Simulation summary

LAK on r2SCAN geometries run on amorphous In-Ga-Zn oxide (In:Ga:Zn = 2:3:1), In atom (neighbours O at 2.09, 2.11, 2.13, 2.21 and 2.32 Å; nearest metal In at 2.99 Å; 1.93 Å from the defect) at an O vacancy with one H 3.3 Å away (charge 0; as H on metal; the missing O was bonded to 2 In, 1 Ga and 1 Zn; the metals nearest to the vacant site are In at 1.9 Å, In at 2.0 Å, In at 2.6 Å, In at 2.8 Å and Ga at 3.4 Å) (remark: a learned potential made the glass; this form is never the stable one in HSE06) finished: local s spin magnetization inside the PAW sphere = 0.027 electrons, p-electron spin moment of the atom within its PAW sphere = 0.039 electrons, d spin density integrated over the atom's PAW sphere = 0.011 electrons
LAK on r2SCAN geometries run on non-crystalline Ga-Zn oxide of metal composition Ga:Zn = 1:2, O atom (neighbours Zn at 1.90 Å (which has 4 O), Zn at 1.96 Å (4 O), Zn at 1.96 Å (4 O); 5.65 Å from the defect) at an O vacancy holding one H (charge 0; as H on metal; the missing O was bonded to 2 Ga and 1 Zn; nearest metals Zn at 1.6 Å, Ga at 2.0 Å, Ga at 2.6 Å, Ga at 3.2 Å and Zn at 3.2 Å) (remark: a learned potential made the glass; it may ionize in a larger cell; this form is never the stable one in HSE06) finished: local s spin magnetization inside the PAW sphere = 0.006 electrons, p-electron spin moment of the atom within its PAW sphere = 0.054 electrons
HSE06 on r2SCAN geometries run on amorphous InGaZnO4, In atom (neighbours O at 2.09, 2.15, 2.17, 2.17 and 2.20 Å; nearest metal Ga at 2.93 Å; 2.76 Å from the defect) at an O vacancy with one H 2.5 Å away (charge 0; as H on metal; the missing O was bonded to 2 In and 2 Zn; the metals nearest to the vacant site are In at 2.3 Å, Zn at 2.4 Å, Zn at 2.4 Å, In at 2.8 Å and Zn at 2.9 Å) (remark: a learned potential made the glass; it may ionize in a larger cell; this form is never the stable one in HSE06) finished: local s spin magnetization inside the PAW sphere = 0.008 electrons, p-electron spin moment of the atom within its PAW sphere = 0.002 electrons, d spin density integrated over the atom's PAW sphere = 0.000 electrons
r2SCAN run on non-crystalline In-Ga oxide of metal composition In:Ga = 1:2, Ga atom (neighbours O at 1.83, 1.84, 1.85 and 1.89 Å; nearest metal Ga at 3.03 Å; 5.36 Å from the defect) at an O vacancy holding one H (charge 0; as H on metal; the missing O was bonded to 1 In and 3 Ga; nearest metals Ga at 1.4 Å, Ga at 2.2 Å, In at 2.3 Å, Ga at 2.7 Å and Ga at 3.3 Å) (remark: a learned potential made the glass; it may ionize in a larger cell; this form is never the stable one in HSE06) finished: local s spin magnetization inside the PAW sphere = 0.006 electrons, p-electron spin moment of the atom within its PAW sphere = 0.004 electrons, d spin density integrated over the atom's PAW sphere = 0.001 electrons
r2SCAN run on non-crystalline Ga-Zn oxide of metal composition Ga:Zn = 1:5, Zn atom (neighbours O at 1.95, 1.96 and 1.97 Å; nearest metal Ga at 2.68 Å; 4.86 Å from the defect) at an O vacancy holding one H (charge 0; as H on metal; the missing O was bonded to 1 Ga and 2 Zn; nearest metals Zn at 1.8 Å, Zn at 2.1 Å, Zn at 2.7 Å, Ga at 2.7 Å and Zn at 2.8 Å) (remark: a learned potential made the glass; this form is never the stable one in HSE06) finished: local s spin magnetization inside the PAW sphere = 0.057 electrons, p-electron spin moment of the atom within its PAW sphere = 0.052 electrons, d spin density integrated over the atom's PAW sphere = 0.006 electrons
HSE06 on r2SCAN geometries run on amorphous indium gallium zinc oxide with an atomic ratio of In:Ga:Zn = 1:1:2, In atom (neighbours O at 2.07, 2.11, 2.12, 2.14 and 2.53 Å; nearest metal Ga at 3.05 Å; 4.14 Å from the defect) at an O vacancy with one H 2.1 Å away (charge 0; as H on metal; the missing O was bonded to 1 In, 1 Ga and 2 Zn; the metals nearest to the vacant site are Zn at 1.6 Å, Zn at 1.9 Å, In at 2.2 Å, Ga at 3.0 Å and Ga at 3.5 Å) (remark: a learned potential made the glass; it may ionize in a larger cell; this form is never the stable one in HSE06) finished: local s spin magnetization inside the PAW sphere = 0.003 electrons, p-electron spin moment of the atom within its PAW sphere = 0.001 electrons, d spin density integrated over the atom's PAW sphere = 0.000 electrons
r2SCAN run on non-crystalline In-Ga oxide of metal composition In:Ga = 1:1, H atom (neighbours Ga at 1.55 Å (which has 3 O), In at 1.95 Å (6 O); nearest O at 2.33 and 2.38 Å) at an O vacancy with one H 3.1 Å away (charge 0; as H on metal; the missing O was bonded to 1 In and 2 Ga; the metals nearest to the vacant site are Ga at 1.9 Å, Ga at 2.2 Å, In at 2.2 Å, Ga at 2.6 Å and Ga at 3.5 Å) (remark: a learned potential made the glass; it may ionize in a larger cell; this form is never the stable one in HSE06) finished: local s spin magnetization inside the PAW sphere = 0.002 electrons
r2SCAN run on non-crystalline In-Ga oxide of metal composition In:Ga = 1:5, Ga atom (neighbours O at 1.81, 1.87, 1.88 and 1.89 Å; nearest metal Ga at 2.95 Å; 4.23 Å from the defect) at an O vacancy holding one H (charge 0; as H on metal; the missing O was bonded to 3 Ga; nearest metals Ga at 1.8 Å, Ga at 2.1 Å, Ga at 2.1 Å, In at 3.2 Å and Ga at 3.4 Å) (remark: a learned potential made the glass; it may ionize in a larger cell; this form is never the stable one in HSE06) finished: local s spin magnetization inside the PAW sphere = 0.005 electrons, p-electron spin moment of the atom within its PAW sphere = 0.003 electrons, d spin density integrated over the atom's PAW sphere = 0.000 electrons
r2SCAN run on amorphous indium gallium zinc oxide with an atomic ratio of In:Ga:Zn = 1:2:1, H atom (neighbours Ga at 1.63 Å (which has 3 O), In at 2.29 Å (4 O), In at 2.31 Å (5 O); nearest O at 2.56 and 2.62 Å) at an O vacancy holding one H (charge 0; as H on metal; the missing O was bonded to 2 In and 1 Ga; nearest metals Ga at 2.0 Å, In at 2.1 Å, In at 2.2 Å, In at 3.2 Å and Zn at 3.3 Å) (remark: a learned potential made the glass; it may ionize in a larger cell; this form is never the stable one in HSE06) finished: local s spin magnetization inside the PAW sphere = 0.011 electrons
LAK on r2SCAN geometries run on amorphous indium gallium zinc oxide with an atomic ratio of In:Ga:Zn = 3:2:1, In atom (neighbours O at 2.07, 2.08, 2.15 and 2.26 Å; nearest metal Ga at 2.93 Å; 2.93 Å from the defect) at an O vacancy holding one H (charge 0; as H on metal; the missing O was bonded to 4 In; nearest metals In at 2.1 Å, In at 2.1 Å, In at 2.1 Å, In at 2.6 Å and In at 2.9 Å) (remark: a learned potential made the glass; it may ionize in a larger cell; this form is never the stable one in HSE06) finished: local s spin magnetization inside the PAW sphere = 0.065 electrons, p-electron spin moment of the atom within its PAW sphere = 0.078 electrons, d spin density integrated over the atom's PAW sphere = 0.011 electrons
LAK on r2SCAN geometries run on amorphous Ga2O3 (a-Ga2O3), Ga atom (neighbours O at 1.84, 1.86, 1.86, 1.94 and 2.10 Å; nearest metal Ga at 2.87 Å; 4.7 Å from the defect) at an O vacancy with one H 2.9 Å away (charge 0; as H on metal; the missing O was bonded to 3 Ga; the metals nearest to the vacant site are Ga at 1.4 Å, Ga at 1.8 Å, Ga at 2.6 Å, Ga at 3.4 Å and Ga at 3.5 Å) (remark: a learned potential made the glass; this form is never the stable one in HSE06) finished: local s spin magnetization inside the PAW sphere = 0.003 electrons, p-electron spin moment of the atom within its PAW sphere = 0.004 electrons, d spin density integrated over the atom's PAW sphere = 0.001 electrons
LAK on r2SCAN geometries run on non-crystalline In-Zn oxide of metal composition In:Zn = 1:5, Zn atom (neighbours O at 1.93, 1.95 and 2.02 Å; H at 1.75 Å; nearest metal Zn at 2.67 Å; 1.75 Å from the defect) at an O vacancy with one H 3.3 Å away (charge 0; as H on metal; the missing O was bonded to 4 Zn; the metals nearest to the vacant site are In at 1.8 Å, Zn at 2.0 Å, Zn at 2.1 Å, In at 2.5 Å and Zn at 3.4 Å) (remark: a learned potential made the glass; it may ionize in a larger cell; this form is never the stable one in HSE06) finished: local s spin magnetization inside the PAW sphere = -0.003 electrons, p-electron spin moment of the atom within its PAW sphere = 0.001 electrons, d spin density integrated over the atom's PAW sphere = 0.007 electrons
r2SCAN run on amorphous indium gallium zinc oxide with an atomic ratio of In:Ga:Zn = 1:1:4, O atom (neighbours Ga at 1.87 Å (which has 3 O), Zn at 1.95 Å (4 O), Zn at 1.95 Å (4 O); 3.22 Å from the defect) at an O vacancy with one H 2.5 Å away (charge 0; as H on metal; the missing O was bonded to 1 In, 1 Ga and 2 Zn; the metals nearest to the vacant site are Ga at 1.8 Å, Zn at 2.1 Å, In at 2.4 Å, Zn at 2.5 Å and Ga at 3.3 Å) (remark: a learned potential made the glass; this form is never the stable one in HSE06) finished: local s spin magnetization inside the PAW sphere = 0.006 electrons, p-electron spin moment of the atom within its PAW sphere = 0.067 electrons
r2SCAN run on amorphous indium gallium zinc oxide with an atomic ratio of In:Ga:Zn = 1:3:6, Ga atom (neighbours O at 1.87, 1.89, 1.95 and 2.00 Å; nearest metal Ga at 2.68 Å; 3.56 Å from the defect) at an O vacancy holding one H (charge 0; as H on metal; the missing O was bonded to 1 Ga and 3 Zn; nearest metals Zn at 1.5 Å, Ga at 2.0 Å, Zn at 2.5 Å, Ga at 3.1 Å and Zn at 3.1 Å) (remark: a learned potential made the glass; this form is never the stable one in HSE06) finished: local s spin magnetization inside the PAW sphere = 0.018 electrons, p-electron spin moment of the atom within its PAW sphere = 0.036 electrons, d spin density integrated over the atom's PAW sphere = 0.018 electrons
LAK on r2SCAN geometries run on amorphous indium gallium zinc oxide with an atomic ratio of In:Ga:Zn = 4:1:1, O atom (neighbours In at 2.11 Å (which has 4 O), In at 2.11 Å (5 O), In at 2.24 Å (5 O); 2.19 Å from the defect) at an O vacancy with one H 3.5 Å away (charge 0; as H on metal; the missing O was bonded to 2 In, 1 Ga and 1 Zn; the metals nearest to the vacant site are Zn at 1.9 Å, In at 1.9 Å, Zn at 2.7 Å, In at 2.7 Å and In at 3.5 Å) (remark: a learned potential made the glass; it may ionize in a larger cell; this form is never the stable one in HSE06) finished: local s spin magnetization inside the PAW sphere = 0.007 electrons, p-electron spin moment of the atom within its PAW sphere = 0.095 electrons
LAK on r2SCAN geometries run on non-crystalline Ga-Zn oxide of metal composition Ga:Zn = 5:1, O atom (neighbours Ga at 1.88 Å (which has 5 O), Ga at 1.91 Å (3 O), Ga at 1.99 Å (6 O); 3.51 Å from the defect) at an O vacancy holding one H (charge 0; as H on metal; the missing O was bonded to 3 Ga; nearest metals Ga at 2.0 Å, Ga at 2.0 Å, Ga at 2.1 Å, Ga at 3.2 Å and Ga at 3.4 Å) (remark: a learned potential made the glass; it may ionize in a larger cell; this form is never the stable one in HSE06) finished: local s spin magnetization inside the PAW sphere = 0.011 electrons, p-electron spin moment of the atom within its PAW sphere = 0.045 electrons
r2SCAN run on amorphous Ga-Zn oxide (Ga:Zn = 2:1), Ga atom (neighbours O at 1.80, 1.84, 1.85 and 1.89 Å; nearest metal Ga at 2.95 Å; 4.45 Å from the defect) at an O vacancy (charge +1; the missing O was bonded to 2 Ga and 1 Zn; nearest metals Ga at 1.6 Å, Zn at 1.8 Å, Ga at 3.1 Å, Zn at 3.3 Å and Ga at 3.5 Å) (remark: a learned potential made the glass; this form is never the stable one in HSE06) finished: local s spin magnetization inside the PAW sphere = 0.004 electrons, p-electron spin moment of the atom within its PAW sphere = 0.004 electrons, d spin density integrated over the atom's PAW sphere = 0.001 electrons
r2SCAN run on amorphous indium gallium zinc oxide with an atomic ratio of In:Ga:Zn = 2:1:3, O atom (neighbours Zn at 1.94 Å (which has 4 O), Zn at 2.00 Å (4 O), In at 2.11 Å (5 O), In at 2.44 Å (4 O); 3.03 Å from the defect) at an O vacancy with one H 3.0 Å away (charge 0; as H on metal; the missing O was bonded to 2 In and 2 Zn; the metals nearest to the vacant site are In at 1.8 Å, Zn at 2.1 Å, Zn at 2.1 Å, Zn at 2.5 Å and Zn at 3.4 Å) (remark: a learned potential made the glass; the structure isn't a minimum in HSE06; this form is never the stable one in HSE06) finished: local s spin magnetization inside the PAW sphere = 0.005 electrons, p-electron spin moment of the atom within its PAW sphere = 0.056 electrons
LAK on r2SCAN geometries run on amorphous indium gallium zinc oxide with an atomic ratio of In:Ga:Zn = 4:2:3, Zn atom (neighbours O at 1.91, 1.95 and 2.09 Å; H at 1.68 Å; nearest metal In at 3.03 Å; 1.68 Å from the defect) at an O vacancy holding one H (charge 0; as H on metal; the missing O was bonded to 1 In, 1 Ga and 2 Zn; nearest metals Zn at 1.8 Å, Ga at 1.9 Å, Zn at 2.1 Å, In at 2.6 Å and Zn at 3.3 Å) (remark: a learned potential made the glass; it may ionize in a larger cell; this form is never the stable one in HSE06) finished: local s spin magnetization inside the PAW sphere = 0.002 electrons, p-electron spin moment of the atom within its PAW sphere = 0.007 electrons, d spin density integrated over the atom's PAW sphere = 0.005 electrons
r2SCAN run on amorphous indium gallium zinc oxide with an atomic ratio of In:Ga:Zn = 1:4:1, Ga atom (neighbours O at 1.87, 1.89, 1.98 and 2.30 Å; nearest metal Ga at 3.13 Å; 1.72 Å from the defect) with the most spin in its sphere at an O vacancy (charge +1; the missing O was bonded to 2 Ga and 1 Zn; nearest metals Ga at 1.7 Å, Ga at 2.5 Å, Zn at 2.6 Å, Ga at 2.9 Å and Ga at 3.5 Å) (remark: a learned potential made the glass; it may ionize in a larger cell; this form is never the stable one in HSE06) finished: local s spin magnetization inside the PAW sphere = 0.169 electrons, p-electron spin moment of the atom within its PAW sphere = 0.102 electrons, d spin density integrated over the atom's PAW sphere = 0.000 electrons
r2SCAN run on amorphous In-Zn oxide (In:Zn = 1:1), Zn atom (neighbours O at 1.93 and 1.95 Å; nearest metal Zn at 2.69 Å; 3.19 Å from the defect) with the most spin in its sphere at an O vacancy holding one H (charge 0; as H on metal; the missing O was bonded to 1 In and 2 Zn; nearest metals Zn at 1.8 Å, Zn at 1.9 Å, In at 2.7 Å, Zn at 3.2 Å and Zn at 3.7 Å) (remark: a learned potential made the glass; this form is never the stable one in HSE06) finished: local s spin magnetization inside the PAW sphere = 0.139 electrons, p-electron spin moment of the atom within its PAW sphere = 0.075 electrons, d spin density integrated over the atom's PAW sphere = -0.011 electrons
r2SCAN run on non-crystalline In-Zn oxide of metal composition In:Zn = 1:3, H atom (neighbours Zn at 1.66 Å (which has 3 O), Zn at 1.67 Å (3 O); nearest O at 2.72 and 2.85 Å) at an O vacancy holding one H (charge 0; as H on metal; the missing O was bonded to 4 Zn; nearest metals Zn at 1.9 Å, Zn at 2.1 Å, Zn at 2.1 Å, Zn at 2.7 Å and Zn at 3.3 Å) (remark: a learned potential made the glass; the structure isn't a minimum in HSE06; it may ionize in a larger cell; this form is never the stable one in HSE06) finished: local s spin magnetization inside the PAW sphere = 0.002 electrons
r2SCAN run on amorphous indium gallium zinc oxide with an atomic ratio of In:Ga:Zn = 5:1:6, In atom (neighbours O at 2.04, 2.08, 2.12, 2.25 and 2.25 Å; nearest metal Zn at 3.03 Å; 4.82 Å from the defect) at an O vacancy holding one H (charge 0; as H on metal; the missing O was bonded to 2 In and 2 Zn; nearest metals In at 1.6 Å, In at 2.1 Å, Zn at 2.3 Å, Zn at 3.1 Å and Zn at 3.5 Å) (remark: a learned potential made the glass; it may ionize in a larger cell; this form is never the stable one in HSE06) finished: local s spin magnetization inside the PAW sphere = 0.003 electrons, p-electron spin moment of the atom within its PAW sphere = 0.002 electrons, d spin density integrated over the atom's PAW sphere = 0.000 electrons
r2SCAN run on amorphous indium gallium zinc oxide with an atomic ratio of In:Ga:Zn = 1:3:2, Zn atom (neighbours O at 1.93, 2.04, 2.04 and 2.13 Å; nearest metal In at 2.97 Å; 3.3 Å from the defect) at an O vacancy holding one H (charge 0; as H on metal; the missing O was bonded to 1 In and 2 Ga; nearest metals Ga at 1.8 Å, Ga at 2.0 Å, In at 2.4 Å, Zn at 3.3 Å and In at 3.6 Å) (remark: a learned potential made the glass; this form is never the stable one in HSE06) finished: local s spin magnetization inside the PAW sphere = 0.007 electrons, p-electron spin moment of the atom within its PAW sphere = 0.003 electrons, d spin density integrated over the atom's PAW sphere = 0.004 electrons